Relaxed structures from a DFT study of these cases:
- N on O's site with added F near the interface of amorphous Al2O3 on amorphous InGaZnO4
- N on O's site near the interface of amorphous Al2O3 on amorphous InGaZnO4

They can include metastable forms and reference structures, such as a clean host or a free molecule. Learned potentials proposed many of the starting structures, and made any amorphous part.

A periodic cell (Al52Ga20In20NO157Zn20, charge +7), relaxed in r2SCAN:
270
Lattice="11 0 0 0 11 0 0 0 25.6374" pbc="T T T"
Ga 8.224 3.598 0.101
O 0.286 9.768 0.201
O 7.481 9.404 0.323
In 2.466 3.777 0.473
Zn 3.484 0.534 0.647
Zn 6.892 0.221 0.727
O 5.64 7.119 0.723
In 10.905 5.965 0.839
Ga 5.694 5.191 0.894
In 9.385 8.95 0.931
O 9 5.052 0.965
In 3.523 7.34 1.097
O 5.821 3.195 1.17
O 1.38 7.528 1.176
Zn 10.619 2.705 1.454
O 3.828 5.176 1.501
O 0.115 0.829 1.649
O 2.998 2.113 1.697
Zn 1.515 9.493 1.697
O 3.371 9.892 1.726
O 8.624 2.575 1.842
O 0.76 4.227 1.944
O 9.782 7.267 2.286
O 6.456 0.692 2.591
Ga 6.683 2.539 2.627
O 6.404 5.415 2.699
Zn 8.491 5.651 2.732
O 8.921 10.102 2.678
O 4.16 7.578 3.138
Ga 10.481 10.918 3.094
Zn 4.569 4.691 3.306
Ga 3.31 2.13 3.449
O 0.652 9.448 3.488
Zn 9.311 2.656 3.707
Ga 0.812 4.561 3.731
Ga 10.879 7.66 3.666
In 3.914 9.757 3.682
O 4.995 2.827 3.9
In 6.136 7.178 3.858
O 1.205 6.343 3.996
O 10.008 4.44 4.141
In 7.389 10.667 4.129
O 7.502 3.143 4.249
O 2.003 3.256 4.356
O 2.999 0.625 4.525
O 10.389 1.194 4.463
O 8.131 6.572 4.529
Zn 2.962 6.902 4.527
O 5.835 9.292 4.461
O 4.019 5.34 5.094
Zn 1.152 1.463 5.271
O 3.019 8.721 5.35
Ga 6.178 2.647 5.538
O 10.549 7.928 5.452
Zn 1.131 9.226 5.509
O 8.72 9.983 5.568
In 8.678 4.758 5.73
O 6.989 1.011 5.924
O 6.028 7.043 5.999
In 8.424 7.999 6.203
In 2.852 4.05 6.256
In 9.529 0.64 6.525
Zn 3.474 0.979 6.514
In 4.852 8.636 6.538
O 4.57 2.642 6.602
Zn 5.485 5.382 6.646
O 0.521 10.735 6.603
O 6.956 4.036 6.75
Zn 0.21 6.562 6.665
O 9.58 2.819 6.772
O 1.925 2.199 6.907
O 1.075 4.909 6.915
O 9.226 6.237 7.236
O 4.564 10.608 7.217
O 1.242 7.97 7.59
O 7.052 8.965 7.581
In 6.639 0.066 7.83
In 0.392 3.258 8.03
O 4.231 4.815 8.018
Ga 0.781 9.684 8.124
In 8.091 2.946 8.379
O 8.565 0.78 8.501
Ga 4.62 2.87 8.525
O 4.34 8.256 8.556
O 6.274 2.046 8.855
O 10.168 9.53 8.981
Ga 3.963 10.095 9.025
O 3.789 1.271 9.211
Zn 9.462 5.917 9.181
Zn 1.763 7.183 9.175
O 0.14 1.503 9.257
O 9.684 4 9.283
O 2.13 10.104 9.278
In 6.344 8.207 9.402
Zn 1.932 0.988 9.787
Ga 4.241 5.46 9.781
O 5.744 10.283 9.764
O 1.489 3.785 9.906
O 7.235 4.618 10.13
O 8.227 7.358 10.105
In 9.78 0.241 10.23
O 0.011 6.841 10.224
O 4.441 3.666 10.281
Ga 9.87 8.272 10.312
Zn 5.446 1.202 10.49
O 2.845 6.469 10.48
O 5.448 6.636 10.561
In 10.739 3.168 10.965
Ga 2.831 3.242 11.112
N 7.612 4.101 11.187
O 7.946 2.923 11.27
O 2.231 1.589 11.622
O 9.713 9.574 11.584
Ga 4.237 7.589 11.762
O 3.573 9.394 11.762
O 10.378 1.339 11.949
Zn 7.385 6.921 11.894
O 7.718 4.862 12.24
In 1.416 5.958 12.161
O 5.318 1.033 12.311
O 10.763 4.597 12.396
O 2.833 4.418 12.453
O 5.905 8.136 12.534
Zn 5.132 10.155 12.691
Ga 1.016 1.2 12.945
O 2.955 7.216 13.041
Ga 2.304 9.038 13.165
Ga 9.816 8.94 13.314
O 8.38 7.754 13.378
O 0.496 8.076 13.432
Ga 5.951 1.933 13.728
O 1.449 10.634 13.748
O 5.81 3.776 13.769
Zn 3.967 4.332 13.913
O 7.767 2.195 13.972
Al 7.649 4.036 14.131
O 0.738 2.517 14.173
Al 10.975 4.147 14.167
Ga 6.837 8.415 14.224
O 1.086 5.551 14.306
O 6.327 10.194 14.263
O 9.485 10.008 14.746
O 9.333 4.02 14.827
O 3.138 9.168 14.899
In 9.097 1.036 15.024
O 7.287 5.603 14.985
Al 0.626 7.136 14.986
O 3.975 5.769 15.303
O 5.239 1.461 15.403
O 5.574 7.607 15.404
O 2.99 3.443 15.606
Al 3.656 7.574 15.566
Al 1.954 10.367 15.555
O 10.086 7.257 15.78
Al 6.085 10.956 15.843
Al 5.687 5.743 15.87
Al 1.233 2.45 16.006
Al 2.218 5.115 15.972
O 2.166 0.978 16.143
Al 8.498 6.46 16.064
O 1.976 7.013 16.062
O 0.518 4.15 16.175
O 7.949 8.262 16.181
O 0.512 9.52 16.238
Al 9.71 9.008 16.316
O 7.729 0.239 16.412
O 10.414 1.861 16.396
Al 4.458 2.766 16.411
Al 9.719 3.576 16.696
O 5.63 4.108 16.696
O 5.41 9.753 16.896
Al 6.368 8.201 17.051
O 7.955 2.793 17.226
O 8.815 5.113 17.193
O 6.608 6.355 17.393
O 3.969 7.67 17.419
Al 7.155 4.318 17.627
O 2.673 10.147 17.558
O 2.451 5.147 17.758
Al 7.785 1.182 17.904
O 4.16 1.935 17.902
O 1.442 2.498 17.98
Al 4.104 9.325 17.971
Al 0.945 9.55 17.97
Al 2.535 1.013 18.086
Al 2.605 6.826 18.286
O 9.999 9.103 18.263
O 10.227 3.45 18.498
Al 1.103 4.245 18.572
O 1.271 7.963 18.59
O 6.352 0.539 18.701
Al 10.817 1.752 18.699
O 0.801 0.134 18.757
O 9.253 0.81 18.785
O 0.063 5.692 18.819
O 6.71 8.478 18.773
Al 9.389 5 19.192
Al 7.151 6.745 19.198
Al 10.637 7.366 19.237
O 7.369 4.723 19.335
O 8.895 6.812 19.292
Al 4.976 1.503 19.471
Al 9.39 10.241 19.582
O 4.492 9.33 19.699
O 3.26 0.817 19.845
O 3.35 6.701 19.912
Al 6.309 9.952 19.852
O 1.859 4.153 20.262
O 0.426 1.815 20.426
O 5.843 2.803 20.423
O 5.867 6.372 20.375
O 7.939 10.164 20.517
Al 0.938 0.094 20.672
Al 4.751 7.723 20.746
Al 6.055 4.605 20.779
O 2.053 9.688 20.838
O 5.49 0.346 20.942
O 9.683 4.653 20.904
Al 2.879 5.411 21.021
O 0.034 7.406 20.96
O 10.427 10.206 20.967
Al 3.702 10.454 20.986
Al 1.287 2.927 21.413
O 6.127 8.768 21.492
O 4.306 4.554 21.685
Al 1.625 8.068 21.709
Al 6.477 1.689 21.751
Al 10.983 5.699 21.773
O 3.548 8.126 22.034
O 1.741 6.19 22.117
Al 7.555 9.555 22.133
O 8.155 2.245 22.173
Al 8.797 4.07 22.337
O 7.124 4.789 22.259
O 0.923 0.362 22.506
O 2.635 2.379 22.502
O 0.37 3.876 22.535
Al 10.569 10.103 22.778
O 3.812 10.858 22.802
Al 4.065 3.32 22.937
O 9.026 8.973 22.931
O 7.044 0.055 23.101
O 5.517 2.294 23.149
O 9.738 5.837 23.07
O 0.752 8.759 23.217
Al 2.386 0.771 23.292
Al 6.55 5.722 23.643
Al 8.463 1.367 23.717
Al 9.23 7.365 23.68
Al 4.107 7.874 23.653
O 4.998 6.41 23.753
Al 5.324 10.794 23.752
O 9.89 0.341 24.134
O 9.243 3.451 24.109
Al 0.025 3.784 24.208
O 7.552 7.105 24.226
O 5.322 9.089 24.267
O 4.006 3.407 24.729
O 2.813 8.009 24.832
Al 1.028 8.302 24.921
O 2.07 0.495 24.973
Al 5.645 2.55 25.035
O 6.645 4.525 24.994
O 1.042 4.976 25.039
O 7.465 1.873 25.148
O 10.268 7.562 25.129
Al 6.487 8.151 25.206
O 5.181 0.725 25.302
O 0.401 2.444 25.305
Al 0.32 0.607 25.413

A periodic cell (Al52Ga20In20NO157Zn20, charge +5), relaxed in r2SCAN:
270
Lattice="11 0 0 0 11 0 0 0 25.6374" pbc="T T T"
O 0.279 9.882 0.204
Ga 8.286 3.695 0.254
O 7.505 9.488 0.267
In 2.512 3.865 0.476
Zn 6.979 0.323 0.68
Zn 3.548 0.609 0.695
O 5.656 7.176 0.7
Ga 5.74 5.277 0.97
In 9.383 9.06 0.952
O 8.926 5.25 1.103
In 10.894 6.106 1.077
In 3.528 7.431 1.072
O 5.859 3.263 1.169
O 1.373 7.676 1.159
Zn 10.921 2.848 1.528
O 3.838 5.252 1.459
O 9.013 2.559 1.594
O 0.428 0.949 1.671
O 3.329 9.956 1.739
O 3.064 2.213 1.755
Zn 1.464 9.611 1.765
O 0.807 4.429 2.156
O 8.823 10.534 2.431
O 6.113 0.608 2.46
O 9.629 7.52 2.464
Ga 5.999 2.414 2.729
O 6.303 5.468 2.814
Zn 8.397 5.804 2.897
Ga 10.396 0.243 2.968
O 4.09 7.582 3.099
Zn 4.358 4.769 3.31
Ga 2.896 2.09 3.546
Zn 8.971 2.802 3.466
O 0.415 9.688 3.471
In 4.093 9.785 3.624
O 0.937 6.595 3.844
Ga 10.678 7.965 3.908
O 4.626 2.852 3.995
Ga 0.612 4.772 3.998
In 7.305 10.756 3.964
O 7.18 2.861 4.1
O 9.711 4.505 4.12
In 5.975 7.17 4.066
O 5.963 9.239 4.201
Zn 2.728 6.954 4.306
O 10.184 1.399 4.404
O 1.717 3.202 4.434
O 2.925 0.513 4.554
O 7.911 6.56 4.804
O 3.706 5.372 5.023
Zn 1.46 10.185 5.048
O 2.801 8.789 5.098
O 8.546 9.934 5.396
Ga 5.907 2.597 5.558
O 6.477 0.853 5.716
Zn 0.234 2.702 5.699
O 10.454 8.059 5.714
In 8.586 4.716 5.891
O 0.706 4.855 6.053
O 5.466 7.181 6.131
In 9.587 0.47 6.255
In 8.425 8.007 6.346
In 2.679 4.152 6.41
Zn 3.045 0.949 6.624
O 6.714 3.993 6.645
O 4.275 2.616 6.745
O 9.473 2.737 6.7
Zn 5.337 5.392 6.684
Zn 0.21 6.569 6.707
O 0.571 10.732 6.656
In 3.833 8.24 6.805
O 1.589 2.397 7.139
O 4.203 10.392 7.186
O 9.235 6.14 7.317
O 1.612 7.721 7.547
In 6.415 10.733 7.468
O 7.117 8.78 7.747
Ga 0.717 9.342 7.84
O 3.797 5.295 7.896
O 8.449 0.445 7.979
In 8.067 2.529 8.427
Ga 4.482 2.413 8.608
O 6.17 1.714 8.665
O 10.097 9.057 8.684
In 0.338 2.94 8.755
O 4.141 8.255 8.857
Ga 3.902 10.167 9.107
O 3.391 1.013 9.159
Zn 9.316 5.628 9.192
O 9.489 3.73 9.329
O 1.933 9.72 9.278
Zn 2.215 7.707 9.438
In 6.24 8.059 9.482
O 10.97 1.125 9.661
Ga 3.96 5.368 9.738
O 5.74 10.188 9.7
In 9.414 10.806 9.768
O 1.645 3.917 9.99
Zn 1.686 0.432 10.135
O 4.331 3.542 10.056
O 8.175 7.177 10.089
O 10.881 6.489 10.176
Ga 9.881 7.991 10.225
O 7.164 4.44 10.371
O 8.157 1.308 10.5
O 5.293 6.443 10.517
Zn 6.262 0.9 10.552
O 2.736 6.457 10.725
Ga 2.865 3.001 11.14
N 7.602 4.041 11.41
O 9.793 9.43 11.351
In 1.043 5.3 11.576
O 2.172 1.415 11.672
O 3.547 9.294 11.746
Ga 4.246 7.432 11.836
In 9.284 2.321 11.868
Zn 7.553 6.9 11.925
O 5.316 1.098 12.178
O 10.597 3.775 12.275
O 6.007 8.131 12.319
O 2.873 4.278 12.409
O 7.772 4.94 12.366
Zn 5.037 10.211 12.601
O 10.249 0.799 12.924
Ga 1.073 1.176 13.121
Ga 9.93 9.137 13.205
O 8.475 7.893 13.339
Ga 2.418 9.035 13.287
O 3.365 7.278 13.423
O 0.628 8.303 13.36
Ga 5.998 1.97 13.614
O 0.561 5.628 13.59
O 7.883 2.239 13.65
O 5.865 3.799 13.831
Zn 3.998 4.43 13.872
O 1.758 10.706 13.884
Ga 6.834 8.446 14.033
Al 10.997 4.035 14.075
Al 7.696 4.081 14.149
O 6.323 10.219 14.124
O 1.001 2.574 14.244
Al 0.655 7.015 14.614
O 9.569 9.942 14.793
In 9.351 1.018 14.92
O 9.38 3.887 14.853
O 7.442 5.636 15.012
O 3.291 9.216 15.03
O 5.349 1.485 15.314
Al 3.719 7.497 15.302
O 5.757 7.621 15.344
O 4.162 5.705 15.384
O 3.133 3.466 15.679
O 2.018 6.803 15.658
O 10.272 7.241 15.661
Al 2.126 10.412 15.661
Al 6.184 10.966 15.732
Al 5.843 5.774 15.906
Al 1.401 2.538 16.029
O 0.684 4.293 15.998
Al 8.697 6.5 16.021
Al 2.417 5.101 16.101
O 7.811 0.389 16.249
O 2.298 1.045 16.235
O 8.191 8.229 16.332
Al 9.928 8.956 16.276
O 0.637 9.621 16.319
O 10.564 1.93 16.419
Al 4.632 2.781 16.387
Al 9.806 3.605 16.694
O 5.807 4.104 16.695
O 5.577 9.764 16.841
Al 6.559 8.228 17.012
O 8.935 5.174 17.19
O 8.098 2.848 17.256
O 3.962 7.669 17.307
O 6.652 6.379 17.44
O 2.811 10.207 17.614
Al 7.288 4.367 17.651
Al 7.902 1.203 17.821
O 2.527 5.228 17.847
O 4.32 1.982 17.895
Al 4.231 9.304 17.874
O 1.567 2.612 18
Al 1.081 9.608 18.033
Al 2.67 1.093 18.107
Al 2.758 6.887 18.368
O 10.166 9.109 18.352
O 10.35 3.525 18.488
O 1.403 7.985 18.579
O 6.489 0.569 18.655
O 9.365 0.82 18.721
Al 10.923 1.804 18.654
Al 1.182 4.315 18.666
O 0.922 0.217 18.782
O 6.793 8.517 18.761
O 0.146 5.76 18.864
Al 9.482 5.069 19.218
Al 7.238 6.797 19.207
Al 10.729 7.444 19.248
O 8.98 6.865 19.331
O 7.495 4.764 19.359
Al 5.124 1.55 19.465
O 4.576 9.358 19.646
Al 9.487 10.284 19.59
O 3.369 0.911 19.848
Al 6.399 9.996 19.815
O 3.477 6.744 19.966
O 1.915 4.242 20.343
O 0.489 1.91 20.424
O 5.969 6.412 20.392
O 5.977 2.836 20.452
O 8.024 10.207 20.506
Al 1.007 0.189 20.687
Al 6.157 4.643 20.803
Al 4.859 7.784 20.765
O 2.118 9.773 20.834
O 5.583 0.382 20.887
O 9.795 4.717 20.931
Al 3.792 10.514 20.94
O 0.131 7.49 20.976
O 10.495 10.308 20.999
Al 2.966 5.483 21.085
Al 1.323 2.997 21.469
O 6.212 8.818 21.482
O 4.393 4.599 21.684
Al 1.693 8.172 21.748
Al 6.588 1.692 21.81
Al 0.067 5.794 21.802
O 3.62 8.223 22.027
Al 7.613 9.646 22.136
O 8.262 2.352 22.221
O 1.825 6.283 22.165
O 7.207 4.866 22.296
Al 8.885 4.188 22.368
O 0.999 0.455 22.514
O 2.698 2.449 22.51
O 0.446 3.973 22.611
Al 10.626 10.212 22.812
O 3.89 10.937 22.759
Al 4.135 3.376 22.936
O 7.025 0.13 23.039
O 9.08 9.076 22.973
O 5.597 2.393 23.144
O 9.792 5.925 23.086
Al 2.476 0.835 23.291
O 0.79 8.848 23.253
Al 6.593 5.776 23.681
O 5.034 6.458 23.701
Al 9.269 7.452 23.725
Al 4.141 7.922 23.652
Al 8.674 1.668 23.819
Al 5.364 10.843 23.758
O 10 0.511 24.162
O 9.326 3.516 24.198
O 7.583 7.177 24.224
Al 0.102 3.93 24.29
O 5.338 9.14 24.275
O 4.05 3.478 24.722
O 2.829 8.043 24.809
O 2.172 0.523 24.965
Al 5.705 2.631 25.019
Al 1.038 8.37 24.976
O 6.698 4.602 25.05
O 7.499 1.966 25.153
O 1.012 5.133 25.195
O 10.272 7.633 25.196
Al 6.516 8.216 25.211
O 5.205 0.811 25.273
O 0.622 2.569 25.306
Al 0.446 0.715 25.429

A periodic cell (Al52Ga20In20NO157Zn20, charge +6, net moment 1 μB), relaxed in r2SCAN:
270
Lattice="11 0 0 0 11 0 0 0 25.6374" pbc="T T T"
Ga 8.22 3.594 0.114
O 0.284 9.742 0.199
O 7.489 9.394 0.317
In 2.463 3.767 0.48
Zn 6.901 0.216 0.712
Zn 3.474 0.5 0.657
O 5.63 7.107 0.695
Ga 5.694 5.185 0.898
In 10.892 5.946 0.859
O 8.967 5.071 0.973
In 9.387 8.921 0.956
In 3.522 7.338 1.088
O 1.379 7.5 1.126
O 5.818 3.186 1.162
Zn 10.626 2.659 1.461
O 3.824 5.165 1.496
O 0.117 0.786 1.659
O 2.996 2.095 1.692
Zn 1.48 9.439 1.732
O 3.342 9.859 1.737
O 8.625 2.564 1.809
O 0.744 4.194 1.944
O 9.799 7.254 2.321
O 6.455 0.668 2.574
Ga 6.647 2.515 2.629
O 6.389 5.415 2.702
O 8.919 10.088 2.683
Zn 8.488 5.643 2.761
O 4.158 7.557 3.131
Ga 10.494 10.874 3.125
Zn 4.561 4.677 3.308
Ga 3.29 2.123 3.45
O 0.643 9.4 3.526
Zn 9.294 2.647 3.679
Ga 0.801 4.541 3.734
Ga 10.871 7.632 3.741
In 3.882 9.72 3.703
O 4.986 2.807 3.889
O 1.224 6.32 3.934
In 6.126 7.163 3.893
O 9.99 4.432 4.128
In 7.377 10.636 4.119
O 7.489 3.114 4.225
O 10.364 1.198 4.44
O 1.991 3.239 4.356
O 3.007 0.605 4.514
Zn 2.958 6.87 4.517
O 5.821 9.276 4.466
O 8.117 6.553 4.553
O 4.011 5.312 5.098
Zn 1.148 1.361 5.298
O 3.042 8.662 5.38
Ga 6.191 2.641 5.541
O 10.55 7.8 5.534
O 8.703 9.952 5.57
Zn 1.147 9.032 5.744
In 8.736 4.741 5.769
O 7.001 0.996 5.915
O 6.005 7.024 6.025
In 8.435 7.982 6.233
In 2.801 4.063 6.265
In 9.495 0.646 6.489
Zn 3.507 0.982 6.472
O 0.498 10.735 6.484
O 4.571 2.651 6.593
Zn 5.488 5.341 6.642
In 4.843 8.61 6.591
O 6.977 4.021 6.737
O 9.573 2.792 6.796
O 1.952 2.187 6.896
O 1.006 4.857 6.948
Zn 0.228 6.594 7.012
O 4.58 10.609 7.205
O 9.16 6.224 7.29
O 7.036 8.937 7.616
O 1.191 8.167 7.673
In 6.654 0.052 7.825
O 4.231 4.815 8.023
In 0.393 3.123 8.068
Ga 0.689 10.019 8.214
In 8.064 2.942 8.439
O 8.553 0.799 8.505
Ga 4.572 2.854 8.521
O 4.317 8.31 8.624
O 6.226 2.03 8.829
O 0.291 0.979 8.941
O 10.08 9.481 8.973
Ga 3.991 10.194 9.039
O 3.77 1.218 9.221
O 9.741 4.028 9.211
Zn 8.905 5.789 9.172
Zn 2.069 7.79 9.36
O 2.164 9.98 9.383
In 6.366 8.248 9.48
Ga 4.301 5.471 9.788
O 5.787 10.312 9.782
Zn 1.944 0.953 9.957
O 1.308 3.446 9.994
O 7.246 4.58 9.967
In 9.76 0.226 10.215
O 8.318 7.355 10.161
O 4.332 3.651 10.263
Ga 9.994 8.245 10.345
Zn 5.497 1.256 10.495
O 3.006 6.57 10.532
O 0.423 7.167 10.524
O 5.568 6.607 10.553
O 8.133 2.862 11.08
In 10.446 3.364 11.1
N 7.464 3.978 11.121
Ga 2.75 3.251 11.16
O 9.71 9.594 11.596
O 2.417 1.538 11.739
O 10.503 1.391 11.811
Ga 4.273 7.564 11.783
O 3.607 9.389 11.781
Zn 7.43 6.817 11.926
O 7.819 4.814 12.162
In 1.417 6.135 12.176
O 5.384 1.033 12.301
O 2.764 4.496 12.434
O 10.762 4.767 12.475
O 5.963 8.139 12.491
Zn 5.186 10.16 12.653
Ga 1.056 1.246 12.931
O 3.048 7.264 13.165
Ga 2.347 9.088 13.184
Ga 9.843 8.95 13.309
O 8.423 7.736 13.39
O 0.543 8.116 13.492
Ga 5.965 1.975 13.708
O 5.795 3.811 13.739
O 1.432 10.666 13.752
O 7.789 2.235 13.915
Zn 3.946 4.367 13.863
Al 7.672 4.091 14.021
O 0.722 2.564 14.147
Al 10.997 4.226 14.202
Ga 6.869 8.413 14.197
O 6.356 10.189 14.242
O 1.142 5.604 14.364
O 9.48 10.018 14.745
O 9.333 4.066 14.813
O 7.286 5.621 14.946
O 3.148 9.224 14.927
In 9.08 1.052 15
Al 0.658 7.189 15.044
O 3.974 5.765 15.301
O 5.249 1.471 15.374
O 5.577 7.609 15.357
Al 3.67 7.587 15.493
O 2.982 3.446 15.586
Al 1.934 10.391 15.552
Al 5.689 5.737 15.836
O 10.098 7.269 15.803
Al 6.089 10.96 15.809
Al 1.218 2.467 15.99
Al 2.236 5.129 15.958
Al 8.508 6.46 16.023
O 2.15 0.998 16.142
O 2.012 7.051 16.119
O 0.508 4.162 16.176
O 7.939 8.256 16.172
O 0.508 9.521 16.238
Al 9.693 9.017 16.315
O 7.725 0.257 16.395
O 10.401 1.875 16.366
Al 4.454 2.768 16.384
Al 9.699 3.584 16.678
O 5.628 4.105 16.669
O 5.416 9.77 16.871
Al 6.337 8.19 17.026
O 7.949 2.802 17.218
O 8.802 5.126 17.176
O 6.586 6.348 17.373
O 4.013 7.688 17.39
Al 7.145 4.331 17.605
O 2.666 10.166 17.564
O 2.451 5.149 17.747
Al 7.779 1.192 17.891
O 4.158 1.942 17.883
Al 4.106 9.343 17.942
O 1.427 2.507 17.977
Al 0.942 9.56 17.971
Al 2.529 1.03 18.079
Al 2.611 6.85 18.222
O 9.991 9.112 18.259
O 10.212 3.456 18.483
Al 1.092 4.26 18.551
O 1.268 7.973 18.586
O 6.35 0.544 18.689
Al 10.81 1.765 18.704
O 6.696 8.479 18.75
O 0.787 0.142 18.759
O 9.246 0.819 18.777
O 0.048 5.7 18.797
Al 9.377 5.007 19.179
Al 7.141 6.749 19.175
Al 10.631 7.371 19.224
O 7.363 4.728 19.317
O 8.884 6.818 19.286
Al 4.976 1.511 19.456
Al 9.386 10.25 19.576
O 4.484 9.345 19.677
O 3.257 0.836 19.836
Al 6.302 9.953 19.834
O 3.344 6.71 19.872
O 1.839 4.161 20.248
O 0.414 1.82 20.43
O 5.847 2.805 20.41
O 5.86 6.374 20.358
O 7.931 10.163 20.503
Al 0.926 0.099 20.675
Al 4.739 7.727 20.715
Al 6.052 4.609 20.766
O 2.048 9.698 20.831
O 5.484 0.352 20.927
O 9.682 4.652 20.89
O 0.029 7.41 20.947
Al 2.873 5.42 20.986
O 10.416 10.21 20.966
Al 3.699 10.466 20.969
Al 1.278 2.938 21.409
O 6.116 8.771 21.468
Al 6.473 1.692 21.744
O 4.293 4.549 21.657
Al 1.62 8.07 21.698
Al 10.975 5.704 21.761
O 3.542 8.121 22.013
O 1.737 6.188 22.095
Al 7.544 9.552 22.118
O 8.154 2.246 22.172
O 7.12 4.787 22.248
Al 8.801 4.079 22.336
O 0.916 0.356 22.507
O 2.622 2.381 22.497
O 0.354 3.874 22.536
Al 10.56 10.094 22.78
O 3.807 10.861 22.789
Al 4.054 3.326 22.926
O 9.013 8.966 22.92
O 9.72 5.842 23.047
O 7.034 0.053 23.086
O 5.508 2.3 23.136
O 0.741 8.745 23.214
Al 2.38 0.769 23.291
Al 6.542 5.712 23.637
Al 4.108 7.863 23.631
Al 8.459 1.361 23.713
O 4.986 6.391 23.714
Al 9.22 7.362 23.68
Al 5.316 10.788 23.744
O 9.882 0.327 24.13
O 9.238 3.455 24.114
Al 0.022 3.757 24.214
O 7.54 7.097 24.215
O 5.328 9.078 24.246
O 3.995 3.402 24.719
O 2.821 8.007 24.811
Al 1.029 8.279 24.922
O 2.07 0.476 24.969
Al 5.636 2.545 25.026
O 6.636 4.517 24.988
O 1.026 4.955 25.046
O 7.454 1.865 25.134
O 10.253 7.544 25.131
Al 6.489 8.149 25.2
O 5.169 0.715 25.293
O 0.392 2.411 25.301
Al 0.321 0.575 25.423
